First-principles data

Ba3In2O6 (space group I4/mmm), conduction-band electrons
functional: HSE06 + SOC
Seebeck coefficient at 900 K (doping 1e+18 per cm³): -534 μV/K
Seebeck coefficient at 900 K (doping 1e+19 per cm³): -338 μV/K
Seebeck coefficient at 900 K (doping 1e+20 per cm³): -155 μV/K

Na2PdF4 (space group P21/c)
functional: r2SCAN + SOC
undoped carriers of each sign (900 K): 7.1e+16 per cm³

LaO6RhSb (space group P312)
functional: PBEsol+U
remark: signs depend on the cell's orientation
piezoelectric strain coefficient (d14): 4.7 pC/N
piezoelectric strain coefficient (d22): -3.8 pC/N

CoMgO12P4 (space group C2/c)
functional: r2SCAN+U
rms displacement at 298 K (Mg, a): 0.082 Å
rms displacement at 298 K (Mg, b): 0.076 Å
rms displacement at 298 K (Mg, c): 0.083 Å
rms displacement at 298 K (Co, a): 0.077 Å
rms displacement at 298 K (Co, b): 0.078 Å
rms displacement at 298 K (Co, c): 0.073 Å

tavorite lithium vanadium fluorophosphate
functional: r2SCAN+U
rms displacement along one axis at 0 K (Li): 0.095 Å
rms displacement along one axis at 0 K (V): 0.038 Å
rms displacement along one axis at 0 K (P): 0.039 Å
rms displacement along one axis at 0 K (O): 0.057 Å
rms displacement along one axis at 0 K (F): 0.058 Å

AgAuF6 (space group R-3), conduction-band electrons
functional: HSE06 + SOC
Seebeck coefficient at 900 K (doping 1e+18 per cm³): -721 μV/K
Seebeck coefficient at 900 K (doping 1e+19 per cm³): -592 μV/K
Seebeck coefficient at 900 K (doping 1e+20 per cm³): -394 μV/K
Seebeck coefficient at 900 K (doping 1e+21 per cm³): -199 μV/K

C2H5KN3O3PS2 (space group P-1)
functional: r2SCAN and r2SCAN+rVV10
static dielectric constant: 4.8

HO7P2Tl (space group P2_1/c), conduction-band electrons
functional: r2SCAN + SOC
Seebeck coefficient at 600 K (doping 1e+18 per cm³): -510 μV/K
Seebeck coefficient at 600 K (doping 1e+19 per cm³): -314 μV/K
Seebeck coefficient at 600 K (doping 1e+20 per cm³): -137 μV/K